HSE06 (partly with r2SCAN force constants) + T-matrix run on aluminum nitride, Hf incorporated on the Al sublattice, charge state +1 (remark: not checked against measurements; the defect's scattering is probably a little low; a charged defect's resonance can depend on the cell's size) finished: lowest resonant phonon-scattering frequency, sharp or broad, from the scattering phase shifts = 3.1 THz
r2SCAN + T-matrix run on wurtzite beryllia [P6₃mc], F incorporated on the O sublattice, charge state +1 (remark: not checked against measurements; the defect's scattering is probably a little low; a charged defect's resonance can depend on the cell's size) finished: lowest resonant phonon-scattering frequency, sharp or broad, from the scattering phase shifts = 7.1 THz
PBEsol (partly with r2SCAN force constants) + T-matrix run on 3C-silicon carbide, Sc incorporated on the C sublattice, relaxed off-site Sc, interstitial–vacancy-like configuration, defect charge +3 (remark: not checked against measurements; the defect's scattering is probably a little low; a charged defect's resonance can depend on the cell's size; from a small supercell, whose images affect the defect strongly) finished: lowest resonant phonon-scattering frequency, sharp or broad, from the scattering phase shifts = 2.3 THz
r2SCAN + T-matrix run on C [Fd-3m], Mn on C's site, charge +1, 2 unpaired electrons (remark: not checked against measurements; leaves out scattering by the defect's spin or reorientation) finished: lowest resonant phonon-scattering frequency, sharp or broad, from the scattering phase shifts = 7.2 THz
PBEsol (partly with r2SCAN force constants) + T-matrix run on β-Ga2O3 [C2/m], interstitial Zn, charge +2 (remark: not checked against measurements; the defect's scattering is probably a little low; a charged defect's resonance can depend on the cell's size) finished: lowest resonant phonon-scattering frequency, sharp or broad, from the scattering phase shifts = 2.4 THz
PBEsol (partly with r2SCAN force constants) + T-matrix run on beta-silicon nitride, Bi incorporated on the Si sublattice, relaxed off-site Bi, interstitial–vacancy-like configuration, defect charge -1 (remark: not checked against measurements; the defect's scattering is probably a little low; a charged defect's resonance can depend on the cell's size; this method makes the pure crystal's conductivity far too high) finished: lowest resonant phonon-scattering frequency, sharp or broad, from the scattering phase shifts = 2.3 THz
HSE06 (partly with r2SCAN force constants) + T-matrix run on zincblende GeSi, Cr incorporated on the Ge sublattice, ordered configuration, -1 charge state, 3 unpaired spins (remark: not checked against measurements; leaves out scattering by the defect's spin or reorientation; rough, as its electronic state depends on the k-points; the real, disordered material conducts heat much less well; rough, as an atom is too loosely held to be harmonic) finished: lowest resonant phonon-scattering frequency, sharp or broad, from the scattering phase shifts = 0.56 THz
HSE06 (partly with r2SCAN force constants) + T-matrix run on zinc-blende InP [F-43m], interstitial C, charge +2 (remark: not checked against measurements; the defect's scattering is probably a little low; a charged defect's resonance can depend on the cell's size; from a small supercell, whose images affect the defect strongly) finished: lowest resonant phonon-scattering frequency, sharp or broad, from the scattering phase shifts = 1.3 THz
PBEsol (partly with r2SCAN force constants) + T-matrix run on alpha-aluminium oxide [R-3c], Cl incorporated on the O sublattice, charge state +1 (remark: not checked against measurements; the defect's scattering is probably a little low; a charged defect's resonance can depend on the cell's size) finished: lowest resonant phonon-scattering frequency, sharp or broad, from the scattering phase shifts = 5.7 THz
HSE06 (partly with r2SCAN force constants) + T-matrix run on c-boron nitride, Ge incorporated on the B sublattice, charge state +1 (remark: not checked against measurements; the defect's scattering is probably a little low; a charged defect's resonance can depend on the cell's size; from a small supercell, whose images affect the defect strongly) finished: lowest resonant phonon-scattering frequency, sharp or broad, from the scattering phase shifts = 7.9 THz
r2SCAN + T-matrix run on wurtzite GaN [P63mc], Ce on Ga's site, charge +1 (remark: not checked against measurements; the defect's scattering is probably a little low; a charged defect's resonance can depend on the cell's size) finished: lowest resonant phonon-scattering frequency, sharp or broad, from the scattering phase shifts = 2.3 THz
HSE06 (partly with r2SCAN force constants) + T-matrix run on cubic boron phosphide, Al interstitial defect, charge state +3 (remark: not checked against measurements; from a small supercell, whose images affect the defect strongly) finished: lowest resonant phonon-scattering frequency, sharp or broad, from the scattering phase shifts = 9.9 THz
r2SCAN + T-matrix run on indium gallium zinc oxide [R3m], B incorporated on the Zn sublattice, ordered cell, defect charge +1 (remark: not checked against measurements; the defect's scattering is probably a little low; a charged defect's resonance can depend on the cell's size; the real, disordered material conducts heat much less well) finished: lowest resonant phonon-scattering frequency, sharp or broad, from the scattering phase shifts = 2.5 THz
HSE06 (partly with r2SCAN force constants) + T-matrix run on zinc-blende GaAs [F-43m], Ir on Ga's site, charge +1, 1 unpaired electron (remark: not checked against measurements; the defect's scattering is probably a little low; a charged defect's resonance can depend on the cell's size; leaves out scattering by the defect's spin or reorientation; rough, as its electronic state depends on the k-points) finished: lowest resonant phonon-scattering frequency, sharp or broad, from the scattering phase shifts = 1.1 THz
PBEsol (partly with r2SCAN force constants) + T-matrix run on cubic BAs [F-43m], W on B's site, charge -1, W relaxed off the site, like an interstitial beside a vacancy (remark: not checked against measurements; rough, as its electronic state depends on the k-points; sensitive to a small gap between the defect's levels) finished: lowest resonant phonon-scattering frequency, sharp or broad, from the scattering phase shifts = 1.8 THz
PBEsol (partly with r2SCAN force constants) + T-matrix run on magnesia, Sb incorporated on the Mg sublattice, charge state +1 (remark: not checked against measurements; the defect's scattering is probably a little low; a charged defect's resonance can depend on the cell's size) finished: lowest resonant phonon-scattering frequency, sharp or broad, from the scattering phase shifts = 4.1 THz
r2SCAN + T-matrix run on aluminum antimonide, H incorporated on the Sb sublattice, relaxed off-site H, interstitial–vacancy-like configuration, defect charge -2 (remark: not checked against measurements; the defect's scattering is probably a little low; a charged defect's resonance can depend on the cell's size; rough, as an atom is too loosely held to be harmonic) finished: lowest resonant phonon-scattering frequency, sharp or broad, from the scattering phase shifts = 0.89 THz
PBEsol (partly with r2SCAN force constants) + T-matrix run on rutile SnO2 [P42/mnm], interstitial Li, charge +1 (remark: not checked against measurements; the defect's scattering is probably a little low; a charged defect's resonance can depend on the cell's size) finished: lowest resonant phonon-scattering frequency, sharp or broad, from the scattering phase shifts = 2.3 THz
r2SCAN + T-matrix run on indium(III) arsenide, Au incorporated on the In sublattice, neutral charge state, spin magnetic moment 2 μ_B (remark: not checked against measurements; leaves out scattering by the defect's spin or reorientation; the host's gap nearly or wholly closes in this functional; sensitive to a small gap between the defect's levels) finished: lowest resonant phonon-scattering frequency, sharp or broad, from the scattering phase shifts = 1.1 THz